Calculated properties

Ti$_3$TaRh (C2/m, monoclinic) was studied in r2SCAN, where its Im ε$_{inter}$ at ħω = 3 eV equals 17 and its Im ε$_{inter}$ at ħω = 5 eV equals 10.